DFT results

* amorphous In-Ga-Zn oxide (In:Ga:Zn = 3:1:1), O atom (bonded to 3 In and 1 Ga at 1.86 to 2.50 Å), defect-free, quenched sample 1: LAK on r²SCAN geometries (remark: such values missed their lab check; a learned potential made the glass) ¹⁷O quadrupolar coupling constant C_Q -3.03 MHz